DFT results

With r2SCAN, we obtain for rhombohedral LiSc2BiO6 (R3, No. 146) (ordered, space group R3, 12% unlike pairs) (remark: doubtful) a harmonic average of the effective mass of holes over crystal directions of 4.599 m_0.

With PBEsol, we obtain for L21 PrAg2In (remark: not the ground state) a B_0 of 78 GPa.

Calculations on cubic TiRuAl2 (F-43m, No. 216) (ε_biax = +2.25% in the (111) plane, all other strains zero) with vdW-DF-C09 yield an average electron effective mass of 0.39 m_0.

Calculations on SrInN (P4/nmm) with MVS yield a mean density of states in a window of roughly ±0.2 eV centred on E_F of 0.157 states/eV per atom.